1. a shorted capacitor of polar (Pca21) ZrO2 (111) between Ru(0001) electrodes, 6 cation planes thick, hcp Ru strained to fit the film, abrupt single-domain model, polarization counted from cubic fluorite, with 1 O added for each outermost cation at its top interface, polarized toward the top interface, planes counted from the interface that the polarization points away from: r²SCAN+rVV10 (remark: not checked against measurements) average Bader charge of the cations in cation plane 1 2.58 e, average Bader charge of the cations in cation plane 2 2.68 e, average Bader charge of the cations in cation plane 3 2.68 e, average Bader charge of the cations in cation plane 4 2.68 e, average Bader charge of the cations in cation plane 5 2.68 e, average Bader charge of the cations in cation plane 6 2.67 e
2. shorted capacitor of monoclinic (P21/c) ZrO2 (001) between RuAl(110) electrodes, 8 cation planes thick, clamped to the polar phase's lattice, twofold axis a along the polar phase's long axis, CsCl-type RuAl strained to fit the film, abrupt single-domain model, planes counted from an interface, mean of both sides: r²SCAN+rVV10 (remark: not checked against measurements) average Bader charge of the cations in cation plane 1 2.45 e, average Bader charge of the cations in cation plane 2 2.67 e, average Bader charge of the cations in cation plane 3 2.67 e, average Bader charge of the cations in cation plane 4 2.67 e
3. a shorted capacitor of wurtzite Al0.67Sc0.33N (0001) between Ti-ended TiN(111) electrodes, 8 cation planes thick, ordered alloy with zigzag chains of the rarer cation, rock-salt TiN strained to fit the film, abrupt single-domain model, polarized from bottom to top, with one added H atom in the layer of cation plane 3 from the bottom, one per 55 Å², neutral cell, planes counted from the interface that the polarization points away from: r²SCAN+rVV10 (remark: not checked against measurements; the electrode is strained by up to 5.6%) average Bader charge of the cations in cation plane 1 2.13 e, average Bader charge of the cations in cation plane 2 2.23 e, average Bader charge of the cations in cation plane 3 2.23 e, average Bader charge of the cations in cation plane 4 2.22 e, average Bader charge of the cations in cation plane 5 2.22 e, average Bader charge of the cations in cation plane 6 2.22 e